At the r²SCAN level, the BaCu₄Ag (131) surface [Cmmm, No. 65] shows a surface energy per unit area of 0.79 J m-2. According to r²SCAN, NaBaBiWO₆ [P2₁/m, No. 11] has a V/N of 15.7 A^3/atom. At the r²SCAN level, Fe₄SnSb [P6̄2m, No. 189] shows a bulk modulus of 51 GPa. At the r²SCAN level, the Ni₂B (110) surface [Cmce, No. 64] (spin polarisation off) shows a surface energy per unit area of 2.43 J m-2. According to HSE06, Na₄CuCl₅ [C2/m, No. 12] has a theoretical electronic band gap of 4.59 eV. According to r²SCAN, Li₁₃CuZr₇N₁₄ [P3, No. 143] has a formation energy of -1.26 eV/atom. At the r²SCAN level, the Li₆TlSn₈Br₂₄ (111) surface [C2, No. 5] (remark: perhaps lowered by a distortion) shows a surface energy per unit area of 0.09 J m-2. According to r²SCAN, the (010) surface of Ca4Sc7ZrO16 [Pmc21] has a work function Φ of 3.12 eV. According to r²SCAN, YPt₄B [P6/mmm, No. 191] has a D_calc of 15.11 g/cc, an E_hull (compound itself excluded from the hull) of 59 meV atom⁻¹, an E_coh of 6.33 eV/atom and a DOS at EF of 0.31 per eV per atom. At the r²SCAN level, MnFe₃GeAs₃ [Pm, No. 6] shows a maximum local magnetic moment of 3.13 μB, a μ_0M_s of 0.00 T, an unsigned degree of spin polarisation at EF of 0.00 % and a min(E_non-FM) − EFM of -40 meV per magnetic atom. According to r2SCAN+rVV10, HgBe3Te4 [Pmn21] has a bulk modulus of 56 GPa. At the r²SCAN level, LaNb₃O₆ [P6₃/mcm, No. 193] shows a specific surface energy of the easiest face in its most favourable termination of 1.52 J m-2. According to r2SCAN+rVV10, SnSi₅ [C2/m, No. 12] has a magnetic moment of 0.00 Bohr magnetons per atom. According to r²SCAN, the La₂ScGaO₆ (112) surface [P2₁/c, No. 14] has an ionization potential (IP) of 6.20 eV. At the r²SCAN level, the (110) surface of Sr4Cu2ScInO6Se2 [P21/m] shows a surface energy per unit area of 0.84 J m-2. According to r²SCAN, K3BiPa2O9 [Cmmm] (remark: the crystal is unstable) has an energy required to liberate one O₂ molecule of 1.02 eV per molecule. Experiment gives CaVO3 (Pnma) a density of 4.291 g/cm³ (perovskite type, X-ray cell volume). According to r2SCAN+U, orthorhombic CaVO₃ [Pnma, No. 62] has a D_calc of 4.28 g/cc and an E_hull (compound itself excluded from the hull) of -2 meV atom⁻¹. According to r²SCAN, the (031) surface of Ni3GaSi5 [Imm2] (no spin) has a surface energy per unit area of 1.27 J m-2. According to HSE06, Mg3MnO5 [C2/m] has a maximum local magnetic moment of 2.64 μB, a μ_0M_s of 0.00 T and a min(E_non-FM) − EFM of -1 meV per magnetic atom. At the r²SCAN level, the SrNb₂O₆ (101̄1) surface [P3̄1m, No. 162] shows an ionization potential (IP) of 7.38 eV. According to r²SCAN, a neutral missing yttrium atom (v_Y) in CaY₇Ag₂GeSi₆As₃ [R3m, No. 160] has a net magnetic moment of the vacancy supercell relative to the pristine supercell of 0.00 μB. According to r2SCAN+rVV10, the Pt₃CuAg₂ (011̄2) surface [P3̄m1, No. 164] has a surface energy per unit area of 1.77 J m-2. According to r²SCAN, CaMg₃Ni₂H₈ [P2₁, No. 4] has a formation energy of -0.37 eV/atom. According to r²SCAN, the TiSi₁₅C₁₆ (111) surface [I4̄3m, No. 217] (remark: may be polar) has a surface energy per unit area of 3.70 J m-2.